Computed values

θ-TaN(0001), with a full layer of NH in the places of the next N, reaction N-H* + MoO2Cl2 → N-MoO2Cl* + HCl (first ligand exchange), 0.89 nm² cell by rev-vdW-DF2//r2SCAN+rVV10 (remark: r2SCAN+rVV10 missed its lab check on barriers; a higher saddle may lie on the way; a lower path may exist; its electronic state is in doubt) → saddle-point energy relative to the separated reactants 0.38 eV